DFT results

We ran GGA-PBEsol on the strontium aluminum titanium oxide SrAl<sub>2</sub>TiO<sub>6</sub> in R32, No. 155 and found that its directional harmonic mean hole mass ⟨1/m<sub>h</sub>*⟩⁻¹ is 1.336 m0.